DFT results

Q: What does r2SCAN ΔSCF give for antisite Si on the C sublattice adjacent to a N dopant on a C site in 4H-SiC (4H polytype, charge -1, on the C site with 4 Si at 1.89 Å and the C site with 4 Si at 1.88 to 1.90 Å, atom: Si with 4 Si at 2.16 to 2.21 Å, part of the defect) (remark: such values missed their lab check; the frozen core may make Si's shifts 10 to 20% too large)?
A: The Si 2p core-level shift with respect to the site-averaged pristine bulk value is -3.44 eV, the initial-state component of the Si 2p XPS chemical shift, referenced to the mean of all silicon sites in the defect-free crystal is -3.09 eV and the ΔEB(Si 2p) due to final-state effects (vs. site-averaged Si in the pristine host) is -0.35 eV.

Task: estimate the r2SCAN-D4/SMD//B3LYP-D4 with no outer waters and a literature proton hydration energy result for the acid dissociation [Pd(C₂H₃O₂)(H₂O)₃]⁺ ⇌ [Pd(C₂H₃O₂)(OH)(H₂O)₂] + H⁺ in water (ligand, in any protonation state: acetate) (remark: the same calculation in ωB97M-V/SMD missed its lab check; the method's mean absolute error on like measurements is 4.0 log units).
Answer: acid ionization constant (pK_a) at 25 °C 2.1

Task: estimate the r2SCAN+rVV10 result for the etch step (*O)SiF3 + HF(g) + H2O(g) → *OH + H2O(g) + SiF4(g) (HF breaking the last Si-O back bond, with H2O as the proton's relay; once the site has reacted with 2 HF) on α-cristobalite SiO2(101) with 4.9 single silanols per nm² (1.63 nm² cell) (remark: not checked against measurements).
Answer: joint adsorption energy of both molecules prior to reaction, with negative values for bound states -1.37 eV, reaction energy from the separated reactants to the separated products -0.11 eV, energy of the separated products relative to the separated reactants, at the most favourable site found -0.20 eV, final-state energy before desorption, relative to the separated reactants -1.14 eV and total desorption energy of both gaseous products 1.03 eV

Task: estimate the rev-vdW-DF2 result for an ordered monolayer of the silanetriol C11H27NO3Si (O-H* + R-Si(OH)3 → O-Si(OH)2R* + H2O, R = 11-aminoundecyl) on (0001) surface of β-Si₃N₄ with OH and NH coverages of 6.0 and 6.0 nm⁻² (2-molecule cell, 4 molecules/nm²) (remark: this kind of calculation missed its lab check; the silanes aren't cross-linked).
Answer: d_SAM (top uncoated-surface atom to top adsorbate atom, excl. H) 12.9 Å

Task: estimate the HSE06 hybrid DFT result for a vacancy on the O sublattice adjacent to a C dopant on an O site in corundum (Al₂O₃) (spin magnetic moments of 1 and 0 μB in charge states -1 and -2, respectively, metastable in charge state -1) (remark: such energies were too low in their lab check).
Answer: classical (Franck-Condon) emission energy for radiative electron capture at charge -1 1.89 eV, vertical defect-to-conduction-band transition energy, initial charge -2 4.58 eV, vertical emission energy for radiative capture of a hole by the defect in charge state -2 3.53 eV and vertical valence-band-to-defect transition energy, initial charge -1 6.22 eV

Q: What does r2SCAN+rVV10 give for zinc blende BeO with Mg on 41.7% of the cation sites (stress-free, one quasi-random Be28Mg20O48 cell)?
A: The mean net Bader charge of Be is 1.76 e, the mean net Bader charge of Mg is 1.72 e and the mean net Bader charge of O is -1.74 e.

Task: estimate the HSE06 on r2SCAN geometries result for a Zn atom (bonded to 4 O; to 5 O without the defect; 3.90 Å from the defect) at interstitial H (charge -1; as H on metal; nearest metals Zn at 1.6 Å, Zn at 1.8 Å, Zn at 2.5 Å, In at 2.9 Å and Zn at 3.3 Å) in a-InZnO (In:Zn = 1:2) (remark: such values missed their lab check; a learned potential made the glass; usually not the lowest form at this charge).
Answer: ⁶⁷Zn NMR quadrupolar coupling parameter C_Q 18.7 MHz

Q: What does r2SCAN+rVV10 give for a single H adatom on the W(100) surface (remark: not checked against measurements; the program warned about an electronic state; the slab's magnetism may be an artefact)?
A: The energy change on adsorbing an isolated atom on the surface (negative if bound) is -3.364 eV.